First-principles data

r2SCAN+rVV10 gives Al0.67Sc0.33N with dual cation substitution by Zn (4.17%) and Hf (4.17%) in the layered-hexagonal (h-BN-type) phase, layers held planar (stress-free, one quasi-random Al28Sc16Hf2Zn2N48 cell) a volume per cation site of 22.33 Å³ and a c/a ratio of 1.253. r2SCAN+rVV10 gives ZrO2 in the polar orthorhombic Pca2_1 phase ((101) film at +3% biaxial strain, uniform polarization reversal with oxygen crossing the cation planes, through Pbcm) a volume per cation site (at the transition state) of 34.66 Å³ and a calculated band gap (at the transition state) of 4.40 eV. r2SCAN+rVV10 predicts that polar orthorhombic (Pca21) Hf0.5Zr0.5O2 with S on 6.25% of the anion sites (stress-free, one quasi-random Hf16Zr16O60S4 cell, lowest unconstrained path found for polarization reversal in 32 formula units) has a volume per cation site (at the transition state) of 34.51 Å³ and a calculated band gap (at the transition state) of 3.01 eV. r2SCAN+rVV10 gives Y- and Ta-codoped o-Hf0.5Zr0.5O2 (Pca2₁), Y at 6.25% and Ta at 6.25% of the cation sublattice ((001) film at 0% biaxial strain, one quasi-random Hf14Zr14Y2Ta2O64 cell, uniform polarization reversal with oxygen crossing the cation planes, through Pbcm) a volume per cation site (at the transition state) of 32.89 Å³ and a calculated band gap (at the transition state) of 4.22 eV. r2SCAN+rVV10 predicts that rock-salt AlN co-doped with 4.17 at.% Li and 8.33 at.% Hf (cation basis) (stress-free, one quasi-random Al42Hf4Li2N48 cell) has a volume per cation site of 17.29 Å³. r2SCAN+rVV10 predicts that Y- and Nb-codoped o-HfO2 (Pca2₁), Y at 6.25% and Nb at 6.25% of the cation sublattice ((001) film at +2% biaxial strain, one quasi-random Hf28Y2Nb2O64 cell, lowest unconstrained path found for polarization reversal in 32 formula units) has a volume per cation site (at the transition state) of 34.54 Å³ and a calculated band gap (at the transition state) of 3.66 eV. r2SCAN+rVV10 gives wurtzite GaN with Mg on 8.33% of the cation sites and Zr on 8.33% of the cation sites ((0001) film at +2% biaxial strain, one quasi-random Ga40Mg4Zr4N48 cell, lowest unconstrained path found for polarization reversal in 48 formula units) a volume per cation site (at the transition state) of 24.42 Å³, a c/a ratio (at the transition state) of 1.574 and a calculated band gap (at the transition state) of 1.90 eV. r2SCAN+rVV10 predicts that tetragonal (P42/nmc) HfO2 with Y on 6.25% of the cation sites and compensating vacancies on 1.56% of the O sites (clamped to the polar phase's (001) plane at 0% biaxial strain, in its own lowest orientation, one quasi-random Hf30Y2O63 cell) (remark: the tetragonal cell is distorted, and is tetragonal only on average) has a volume per cation site of 33.55 Å³. r2SCAN+rVV10 gives zinc blende GaN with Be on 4.17% of the cation sites and Hf on 4.17% of the cation sites (stress-free, one quasi-random Ga44Be2Hf2N48 cell) a volume per cation site of 22.62 Å³. r2SCAN+rVV10 gives Sr-doped polar orthorhombic HfO2 (Pca2₁) with Sr on 6.25% of cation sites and charge-compensating vacancies on 3.12% of O sites ((001) film at -2% biaxial strain, one quasi-random Hf30Sr2O62 cell, uniform polarization reversal with oxygen crossing the cation planes, through Pbcm) a volume per cation site (at the transition state) of 32.60 Å³ and a calculated band gap (at the transition state) of 3.80 eV. r2SCAN+rVV10 gives antipolar Pbca-ZrO2 with 12.5% of the host cations replaced by gadolinium and 3.12% of the oxygen sites left vacant to compensate (clamped to the polar phase's (001) plane at -2% biaxial strain, in its own lowest orientation, one quasi-random Zr28Gd4O62 cell) a volume per cation site of 34.49 Å³ and a mean in-plane stress (positive if tensile) of -1.5 GPa. r2SCAN+rVV10 predicts that nitrogen-deficient layered hexagonal AlN (no buckling allowed) with Mg at a cation fraction of 18.8% compensated by vacancies at 6.25% of the nitrogen positions (stress-free, one quasi-random Al39Mg9N45 cell) has a volume per cation site of 20.29 Å³ and a c/a ratio of 1.243.